Q: What does r2SCAN+rVV10 give for dysprosium-doped tetragonal ZrO<sub>2</sub> (space group P42/nmc) with Dy on 12.5% of its cation sites and compensating vacancies on 3.12% of its O sites (stress-free, one quasi-random Zr28Dy4O62 cell)?
A: The average dynamical charge of Dy, Born (transverse) is 4.02 e, the average dynamical charge of Zr, Born (transverse) is 5.39 e and the average dynamical charge of O, Born (transverse) is -2.70 e.